amorphous In-Ga-Zn oxide (In:Ga:Zn = 5:1:6), Ga atom (with a share of the trapped electrons; neighbours O at 1.91, 1.92 and 2.02 Å; nearest metal Zn at 2.54 Å; 1.55 Å from the defect) at an O vacancy with one H 2.7 Å away (charge -1; as H on metal; the missing O was bonded to 1 In, 1 Ga and 1 Zn; the metals nearest to the vacant site are Ga at 1.6 Å, Zn at 1.7 Å, In at 2.3 Å, Zn at 3.2 Å and Zn at 3.7 Å)
functional: LAK on r2SCAN geometries
remark: such values missed their lab check; a learned potential made the glass; it may ionize in a larger cell; metals trap two of the electrons, and in HSE06 such forms are almost never as stable as charge +1
⁷¹Ga C_Q: -27.3 MHz
electric field gradient asymmetry parameter: 0.80

amorphous indium gallium oxide with an atomic In:Ga ratio of 2:1, Ga atom (bonded to 4 O; 3.66 Å from the defect) at an O vacancy (charge +2; the missing O was bonded to 1 In and 2 Ga; nearest metals Ga at 2.1 Å, Ga at 2.2 Å, In at 2.3 Å, Ga at 3.2 Å and In at 3.5 Å)
functional: HSE06 on r2SCAN geometries
remark: such values missed their lab check; a learned potential made the glass
⁷¹Ga C_Q: -22.8 MHz

amorphous gallium zinc oxide with an atomic Ga:Zn ratio of 5:1, Ga atom (bonded to 5 O; 3.08 Å from the defect) at interstitial H (charge -1; as H on metal; nearest metals Ga at 1.6 Å, Ga at 2.6 Å, Ga at 2.7 Å, Ga at 2.8 Å and Zn at 2.9 Å)
functional: r2SCAN
remark: such values missed their lab check; a learned potential made the glass; usually not the lowest form at this charge; the sign means little, as η is near 1
⁷¹Ga C_Q: 16.0 MHz
electric field gradient asymmetry parameter: 1

amorphous In-Ga-Zn oxide (In:Ga:Zn = 3:2:1), Ga atom (with a share of the trapped electrons; neighbours O at 1.88, 1.89 and 1.98 Å; nearest metal Ga at 2.54 Å; 4.27 Å from the defect) at an O vacancy holding one H (charge -1; as H on metal; the missing O was bonded to 2 In and 2 Ga; nearest metals Ga at 1.7 Å, Ga at 1.9 Å, In at 2.9 Å, In at 3.4 Å and In at 3.4 Å)
functional: r2SCAN
remark: such values missed their lab check; a learned potential made the glass; it may ionize in a larger cell; metals trap two of the electrons, and in HSE06 such forms are almost never as stable as charge +1; includes a lasting rearrangement of the glass; the sign means little, as η is near 1
⁷¹Ga C_Q: 23.0 MHz
electric field gradient asymmetry parameter: 0.98

amorphous Ga-Zn oxide (Ga:Zn = 2:1), Ga atom (bonded to 4 O; 3.20 Å from the defect) at an O vacancy (charge 0; the missing O was bonded to 2 Ga and 1 Zn; nearest metals Ga at 1.5 Å, Ga at 1.6 Å, Zn at 2.4 Å, Zn at 3.1 Å and Ga at 3.2 Å)
functional: LAK on r2SCAN geometries
remark: such values missed their lab check; a learned potential made the glass
⁷¹Ga C_Q: 18.9 MHz

a-Ga2O3, Ga atom (bonded to 4 O; to 5 O without the defect; 3.61 Å from the defect) at an O vacancy with one H 2.5 Å away (charge -1; as H on metal; the missing O was bonded to 3 Ga; the metals nearest to the vacant site are Ga at 1.1 Å, Ga at 1.6 Å, Ga at 2.5 Å, Ga at 3.1 Å and Ga at 3.4 Å)
functional: HSE06 on r2SCAN geometries
remark: such values missed their lab check; a learned potential made the glass; metals trap two of the electrons
⁷¹Ga C_Q: 11.5 MHz

amorphous indium gallium oxide with an atomic In:Ga ratio of 1:1, Ga atom (bonded to 5 O; to 4 O without the defect; 2.67 Å from the defect) at interstitial H (charge +1; as a hydroxyl; nearest metals Ga at 2.5 Å, In at 2.6 Å, Ga at 2.6 Å, Ga at 2.7 Å and In at 2.8 Å)
functional: HSE06 on r2SCAN geometries
remark: such values missed their lab check; a learned potential made the glass; includes a lasting rearrangement of the glass
⁷¹Ga C_Q: 29.0 MHz

amorphous In-Ga oxide (In:Ga = 1:2), Ga atom (with a share of the trapped electrons; neighbours O at 1.86, 1.93 and 2.12 Å; nearest metal In at 2.74 Å; 1.73 Å from the defect) at an O vacancy holding one H (charge -1; as H on metal; the missing O was bonded to 1 In and 2 Ga; nearest metals Ga at 1.7 Å, Ga at 1.9 Å, In at 2.2 Å, In at 3.2 Å and Ga at 3.5 Å)
functional: r2SCAN
remark: such values missed their lab check; a learned potential made the glass; the structure isn't a minimum in HSE06; metals trap two of the electrons, and in HSE06 such forms are almost never as stable as charge +1
⁷¹Ga C_Q: -35.2 MHz
electric field gradient asymmetry parameter: 0.58

amorphous oxide with a metal composition of In:Ga:Zn = 2:3:1, Ga atom (bonded to 4 O; 2.61 Å from the defect) at interstitial H (charge -1; as a hydroxyl; nearest metals Zn at 2.3 Å, Zn at 2.4 Å, Ga at 2.5 Å, Ga at 2.6 Å and Zn at 2.7 Å)
functional: r2SCAN
remark: such values missed their lab check; a learned potential made the glass; metals trap two of the electrons, and in HSE06 such forms are almost never as stable as charge +1; the sign means little, as η is near 1
⁷¹Ga C_Q: 5.8 MHz
electric field gradient asymmetry parameter: 0.93

amorphous InGaZnO4 (cooled at 3 K/ps), Ga atom (neighbours O at 1.82, 1.95 and 1.98 Å; H at 1.56 Å; nearest metal Zn at 3.08 Å; 1.56 Å from the defect) at an O vacancy holding one H (charge -1; as H on metal; the missing O was bonded to 3 Ga; nearest metals Ga at 1.7 Å, Ga at 2.0 Å, Ga at 2.2 Å, Ga at 3.0 Å and Zn at 3.3 Å)
functional: LAK on r2SCAN geometries
remark: such values missed their lab check; a learned potential made the glass; metals trap two of the electrons, and in HSE06 such forms are almost never as stable as charge +1
⁷¹Ga C_Q: 27.4 MHz
electric field gradient asymmetry parameter: 0.84

amorphous oxide with a metal composition of In:Ga:Zn = 1:3:6, Ga atom (with a share of the trapped electrons; neighbours O at 1.91, 1.92 and 1.96 Å; nearest metal Zn at 2.49 Å; 1.54 Å from the defect) at an O vacancy with one H 2.9 Å away (charge -1; as H on metal; the missing O was bonded to 1 Ga and 2 Zn; the metals nearest to the vacant site are Ga at 1.5 Å, Zn at 1.7 Å, Zn at 1.8 Å, Zn at 2.7 Å and Ga at 3.3 Å)
functional: HSE06 on r2SCAN geometries
remark: such values missed their lab check; a learned potential made the glass; metals trap two of the electrons, and in HSE06 such forms are almost never as stable as charge +1
⁷¹Ga C_Q: -23.9 MHz
electric field gradient asymmetry parameter: 0.36

amorphous indium gallium oxide with an atomic In:Ga ratio of 1:5, Ga atom (bonded to 4 O; 3.96 Å from the defect) at an O vacancy (charge 0; the missing O was bonded to 1 In and 2 Ga; nearest metals Ga at 1.3 Å, Ga at 1.4 Å, In at 2.6 Å, Ga at 3.3 Å and In at 3.7 Å)
functional: HSE06 on r2SCAN geometries
remark: such values missed their lab check; a learned potential made the glass; the sign means little, as η is near 1
⁷¹Ga C_Q: 16.1 MHz

amorphous oxide with a metal composition of In:Ga:Zn = 1:4:1, Ga atom (bonded to 5 O; to 4 O without the defect; 2.53 Å from the defect) at interstitial H (charge -1; as a hydroxyl; nearest metals Ga at 2.3 Å, Ga at 2.5 Å, Ga at 2.5 Å, Ga at 2.6 Å and Ga at 2.7 Å)
functional: r2SCAN
remark: such values missed their lab check; a learned potential made the glass; it may ionize in a larger cell; metals trap two of the electrons, and in HSE06 such forms are almost never as stable as charge +1
⁷¹Ga C_Q: -31.2 MHz
electric field gradient asymmetry parameter: 0.87

amorphous oxide with a metal composition of In:Ga:Zn = 1:2:1, Ga atom (bonded to 4 O; 3.30 Å from the defect) at an O vacancy holding one H (charge -1; as H on metal; the missing O was bonded to 1 In, 1 Ga and 1 Zn; nearest metals In at 1.6 Å, Zn at 1.9 Å, Ga at 2.1 Å, Ga at 3.1 Å and Ga at 3.3 Å)
functional: HSE06 on r2SCAN geometries
remark: such values missed their lab check; a learned potential made the glass; it may ionize in a larger cell; metals trap two of the electrons, and in HSE06 such forms are almost never as stable as charge +1; includes a lasting rearrangement of the glass; the sign means little, as η is near 1
⁷¹Ga C_Q: -8.3 MHz

amorphous In-Ga-Zn oxide (In:Ga:Zn = 2:1:1), Ga atom (bonded to 4 O; 3.82 Å from the defect) at an O vacancy holding one H (charge -1; as H on metal; the missing O was bonded to 1 Ga and 2 Zn; nearest metals Zn at 1.6 Å, Ga at 1.6 Å, Zn at 2.6 Å, Zn at 2.7 Å and Zn at 3.4 Å)
functional: LAK on r2SCAN geometries
remark: such values missed their lab check; a learned potential made the glass; it may ionize in a larger cell; metals trap two of the electrons, and in HSE06 such forms are almost never as stable as charge +1
⁷¹Ga C_Q: -12.7 MHz

amorphous gallium zinc oxide with an atomic Ga:Zn ratio of 1:1, Ga atom (bonded to 4 O; 3.63 Å from the defect) at an O vacancy holding one H (charge +1; as H on metal; the missing O was bonded to 1 Ga and 2 Zn; nearest metals Zn at 2.0 Å, Ga at 2.1 Å, Zn at 2.3 Å, Ga at 2.9 Å and Ga at 3.2 Å)
functional: HSE06 on r2SCAN geometries
remark: such values missed their lab check; a learned potential made the glass
⁷¹Ga C_Q: 11.9 MHz